Calculated properties

MoNbW2 (space group Pm, No. 6)
functional: PBE
average DOS within approximately ±0.4 eV of the Fermi level: 0.448 states/eV per atom

ordered Sn0.5Si0.25Ge0.25Se2, two-dimensional structure, +1.2% in-plane biaxial strain
functional: PBE
theoretical electronic band gap: 0.19 eV

ordered Hf0.5Ti0.5O2 (space group I-4m2, No. 119), biaxial ε∥ = -1%, (001) plane
functional: GW (G0W0@PBE)
theoretical electronic band gap: 4.15 eV
expt.: Hf0.5Ti0.5O2 (orthorhombic, Pbcn): optical gap 3.42 eV (nanostructure, nanocrystalline sputtered film, allowed indirect transition, optical transmission)

Pt3W4 (space group I4mm, No. 107)
functional: vdW-DF-cx
remark: doubtful: it includes the strain energy of another functional's geometry
formation enthalpy: -0.09 eV per atom